{"compound": "GdAsO4", "space_group": "P21/c", "method": "r2SCAN", "compression modulus [GPa]": 120}
{"compound": "Nb-Cu-Zn-Al compound Nb2CuZn2Al", "space_group": "C2/m", "method": "r2SCAN", "compression modulus [GPa]": 163}
{"compound": "Sr-Pt compound SrPt", "space_group": "Fm-3m", "method": "r2SCAN", "compression modulus [GPa]": 48}
{"compound": "Os2Al2Si (osmium aluminum silicide)", "space_group": "P4/nmm", "method": "r2SCAN", "compression modulus [GPa]": 233}
{"compound": "Co7Te3O20", "space_group": "P2/m", "method": "r²SCAN+U", "compression modulus [GPa]": 204}
{"compound": "RhYGeO5", "space_group": "Pbam", "method": "r2SCAN", "compression modulus [GPa]": 182}
{"compound": "PrNiSb2 (praseodymium nickel antimonide)", "space_group": "P4/nmm", "method": "r2SCAN", "compression modulus [GPa]": 76}
{"compound": "Li-Ni-Bi compound LiNiBi", "space_group": "F-43m", "method": "r²SCAN+rVV10", "compression modulus [GPa]": 71}
{"compound": "MoScBaKO6", "space_group": "P4/nmm", "method": "r2SCAN", "compression modulus [GPa]": 142}
{"compound": "MnAs2F12", "space_group": "R-3", "method": "r²SCAN+U+rVV10", "compression modulus [GPa]": 24}
{"compound": "BaNbF7", "space_group": "Pa-3", "method": "r2SCAN", "compression modulus [GPa]": 53}
{"compound": "Ir3In6Te (iridium indium telluride)", "space_group": "Fmm2", "method": "r2SCAN", "compression modulus [GPa]": 116}